{"formula": "tetragonal Ru2HfY", "sg": "No. 123", "case": "(001) biaxial strain, ε = -3.6%", "xc": "GGA-PBE", "density of states within about 0.2 eV of the Fermi energy [states/eV per atom]": 0.429, "average vF [10⁵ m/s]": 6.508, "E_strained − E_unstrained [meV per atom]": 49.01, "mean in-plane normal stress in the tension-positive convention [GPa]": -11.75}
{"formula": "tetragonal MoMnBa2O6", "sg": "No. 139", "xc": "GGA-PBE", "remark": "not the ground state", "heat of formation [eV per atom]": -2.39}
{"formula": "orthorhombic NbScSi", "sg": "No. 69", "case": "shear strain of +0.75% between the [001] and [010] directions", "xc": "r²SCAN", "average nearest-neighbor distance [angstrom]": 2.683, "shortest Nb–neighbor distance in the first coordination shell [angstrom]": 2.700, "maximum first-shell Nb–neighbour separation r_max [angstrom]": 3.534}
{"formula": "hexagonal W3NbS8", "sg": "No. 187", "case": "under 1 GPa pressure", "xc": "PBE+D3(BJ)", "a-axis lattice constant [angstrom]": 3.179, "lattice parameter c [angstrom]": 23.80, "ρ_calc [g/cm3]": 7.184, "average nearest-neighbor distance [angstrom]": 2.417, "shortest W–neighbor distance in the first coordination shell [angstrom]": 2.410, "maximum first-shell W–neighbour separation r_max [angstrom]": 2.410}
{"formula": "VSnS4", "case": "sheet", "xc": "GGA-PBE", "average nearest-neighbor distance [angstrom]": 2.425, "thickness t measured between outermost atomic centres [angstrom]": 2.873, "a-axis lattice constant [angstrom]": 3.470, "cell length b [angstrom]": 6.292, "⟨d⟩ from the V site to its 6 NNs [angstrom]": 2.403}
{"formula": "rhombohedral Ge2SiN4", "sg": "No. 160", "case": "(0001) biaxial strain, ε = -0.75%", "xc": "PET-OMat-S (machine-learned potential)", "atomic volume [Å3/atom]": 9.5}
{"formula": "MgCdSSe", "sg": "Pmm2", "xc": "revPBE", "atomic volume [Å3/atom]": 27.5}
{"formula": "tetragonal PdCs2I6", "sg": "No. 139", "case": "(001) biaxial strain, ε = +1%", "xc": "r²SCAN", "remark": "doubtful", "directional harmonic mean hole mass ⟨1/mh*⟩⁻¹ [m₀]": 1.055}
{"formula": "rhombohedral ZnCu3Mg2", "sg": "No. 166", "xc": "MACE-MPA-0 (machine-learned potential)", "lowest optical phonon frequency at Γ (imaginary shown as negative) [cm-1]": 85.55}
{"formula": "wurtzite AlSb", "experiment": "AlSb (zincblende, F-43m): band gap 1.58 eV (300 K)", "xc": "r2SCAN0", "calculated VBM–CBM gap [eV]": 2.56}
{"formula": "orthorhombic GaLiAsCl", "sg": "No. 24", "case": "(010) biaxial strain, ε = -1%", "xc": "GGA-PBE", "remark": "without LO-TO splitting", "highest-frequency Γ mode without LO–TO splitting [cm-1]": 324}
{"formula": "triclinic NbTaSc2O8", "sg": "No. 1", "xc": "r²SCAN", "atomic volume [Å3/atom]": 11.8}
{"formula": "orthorhombic AlGaNSb", "sg": "No. 26", "xc": "MACE-MPA-0 (machine-learned potential)", "remark": "doubtful: it relaxed to a cell whose proportions differ from the given one's by over 8%", "lowest optical phonon frequency at Γ (imaginary shown as negative) [cm-1]": 65.23}
{"formula": "BaSnF6", "sg": "R-3", "xc": "HSE06@PBE", "calculated min. direct gap [eV]": 7.965}
{"formula": "In2Al8P5Sb5", "sg": "Cm", "case": "+1.5% uniaxial strain along [010]", "xc": "PET-OMAD-S (machine-learned potential)", "atomic volume [Å3/atom]": 25.4}
{"formula": "trigonal SnSiGe2", "sg": "No. 156", "case": "+2.4% strain applied along the [1-100] axis", "xc": "GGA-PBE", "mean lateral strain ε_lat [%]": -0.496}
{"formula": "monoclinic NiPtGeSi", "sg": "No. 11", "case": "+2% strain applied along the [100] axis", "xc": "MACE-MPA-0 (machine-learned potential)", "atomic volume [Å3/atom]": 14.6}
{"formula": "tetragonal Cu3Cd3P4", "sg": "No. 111", "case": "under 8 GPa pressure", "xc": "GGA-PBE", "remark": "doubtful", "density of states within about 0.2 eV of the Fermi energy [states/eV per atom]": 0.479}
{"formula": "rhombohedral Zn2MgO3", "sg": "No. 146", "case": "under 10 GPa pressure", "xc": "GGA-PBEsol", "electron effective mass m* [m₀]": 0.24}
{"formula": "Sn4S7Se", "sg": "R3m", "case": "+2.4% uniaxial strain along [11-20]", "xc": "GGA-PBEsol", "atomic volume [Å3/atom]": 23.8}
{"formula": "rhombohedral Ti3Hf2O10", "sg": "No. 166", "xc": "GGA-PBE", "heat of formation [eV per atom]": -3.04}
{"formula": "MoNbSe4", "case": "2D sheet", "xc": "revPBE", "density of states within about 0.2 eV of the Fermi energy [states/eV per atom]": 0.621}
{"formula": "cubic TiSi3Ge4", "sg": "No. 215", "xc": "GGA-PBEsol", "remark": "doubtful: the gap is so narrow that the bands may be inverted", "directional harmonic mean hole mass ⟨1/mh*⟩⁻¹ [m₀]": 3.132}
{"formula": "SnCuO2", "case": "2D sheet, uniaxial strain of +1.6% in the sheet plane, transverse to the shortest primitive vector", "xc": "GGA-PBEsol", "average nearest-neighbor distance [angstrom]": 2.002, "thickness t measured between outermost atomic centres [angstrom]": 1.509, "shortest Cu–neighbor distance in the first coordination shell [angstrom]": 1.915, "maximum first-shell Cu–neighbour separation r_max [angstrom]": 1.951, "transverse in-plane strain ε_trans [%]": -0.715}